Mg4HgCd2ZnSb16 (space group I222), temperature: 600, bands: hse06, carriers: holes, doping: 19
functional: strained cells' levels (r²SCAN, without spin-orbit coupling)
deformation potential E_def of the valence band: 1.5 eV

Cu1 O8 Sb2 Zn2 (space group C2/m)
functional: DFT-r2SCAN
K0: 129 GPa

B2 O6 Rh1 Y1 (space group R-3)
functional: r²SCAN, quasi-harmonic to first order
αV/3 at 300 K (r2SCAN): 3.3 ×10⁻⁶ K⁻¹
linear thermal expansivity α averaged from 300 K to 1000 K using the r2SCAN meta-GGA: 4.6 ×10⁻⁶ K⁻¹
average Grüneisen parameter at 300 K (r2SCAN): 0.68
r2SCAN thermal pressure coefficient at 300 K: 1.68 MPa/K

VO (space group Pmmn)
functional: r²SCAN+U
remark: without scattering by spins
lattice thermal conductivity along the a axis at 300 K from the Boltzmann transport equation with r2SCAN+U: 73.61 W/(m K)
b-axis lattice thermal conductivity κl at T = 300 K from Boltzmann transport theory at the r²SCAN+U level: 62.34 W/(m K)
r²SCAN+U Boltzmann transport lattice thermal conductivity κ_lat along [001] at 300 K: 55.59 W/(m K)
maximum directional κL at 300 K from the r2SCAN+U phonon Boltzmann transport equation: 73.61 W/(m K)
average lattice thermal conductivity of the isotopically pure crystal at 300 K (BTE, r2SCAN+U): 63.89 W/(m K)

Mg1 S4 V2 (space group Pnnm)
functional: an independent-particle absorption spectrum (r²SCAN+rVV10, shifted to HSE06's gap)
photovoltaic efficiency limit for an absorber thickness of 30 nm: 23.0 %
calculated absorption onset relative to the band gap: 0.04 eV
589 nm birefringence: 1.186
optical constant n at 589 nm: 3.12

Mo2 Si1 Tc1 (100) surface (space group P42/mmc)
functional: DFT-r2SCAN
E_surf: 2.48 J m-2

As4 Ru1 (space group P21/c)
functional: r²SCAN+rVV10
shear modulus G: 80 GPa
Young's modulus E: 196 GPa

Be1 Li1 P1 (space group P63mc), start: r²SCAN, carriers: both
functional: G₀W₀@r²SCAN
G0W0 hole effective mass along the heaviest direction: 0.81 m₀
assured DOS mass md* for holes from G₀W₀: 0.44 m₀
hole complexity factor (G0W0): 1.8
assured hole complexity factor (G0W0): 1.8

Ac2 O7 Pr1 Rh1 (space group Cmcm)
functional: DFT-r2SCAN
density: 8.13 g/cm3
decomposition energy (negative if stable): 53 meV per atom

AgZnF5 (space group C2/c), (010) surface
functional: DFT-r2SCAN
E_surf: 0.37 J m-2

Al2 As6 Ga3 Zn1 (space group P-4m2)
functional: DFT-r2SCAN
heat of formation: -0.43 eV atom⁻¹

Al2 B2 H3 O9 Y1 (space group P3)
functional: HSE06 with spin-orbit coupling
difference between the direct and fundamental band gaps (HSE06+SOC): 0.15 eV
HSE06 energy gap without minus with spin-orbit interaction: 0.00 eV

Mg1 Sb2 Zn1 (space group Pca21)
functional: DFT-HSE06
calculated electronic band gap: 0.68 eV

La3 O4 P2 Ru2 (space group I4/mmm)
functional: DFT-r2SCAN
density: 6.36 g/cm3
decomposition energy (negative if stable): 84 meV per atom
atomization energy per atom: 6.42 eV atom⁻¹
density of states at the Fermi level: 0.18 per eV per atom

ScGaRh2O6 (space group R3)
functional: DFT-r2SCAN
density: 6.48 g/cm3
decomposition energy (negative if stable): 79 meV per atom
atomization energy per atom: 5.34 eV atom⁻¹

Be2 C9 Si8 (space group P-4m2)
functional: DFT-HSE06
calculated electronic band gap: 1.54 eV

copper(I) vanadate (space group I-42m)
functional: DFT-r2SCAN
heat of formation: -1.34 eV atom⁻¹

Ba1 La1 Sb1 Se1 (space group P4/mmm)
functional: DFT-HSE06
heat of formation: -1.81 eV atom⁻¹

Cs1 Ge1 Mg1 Rb1 Te4 (space group I-4)
functional: DD-r²SCANH with spin-orbit coupling
calculated electronic band gap: 2.10 eV

B8 Mg1 Ni1 O14 (space group Amm2)
functional: r²SCAN+U
average volume per atom: 7.5 Å3/atom

Be1 Cd1 Te2 (space group I-42d)
functional: r²SCAN+rVV10
shear modulus G: 24 GPa
Young's modulus E: 63 GPa

Mn1 O5 Te2 (space group Pbcn)
functional: r²SCAN+U
remark: without LO-TO splitting
highest phonon wavenumber at q = 0 (without LO–TO splitting): 785 cm⁻¹

Hf3 Mo4 Re1 Ta4 (space group R3m)
functional: DFT-r2SCAN
K0: 207 GPa

B1 In3 O6 (space group P63/m)
functional: DFT-HSE06
calculated min. direct gap: 3.48 eV
calculated energy gap including spin-orbit interaction: 3.47 eV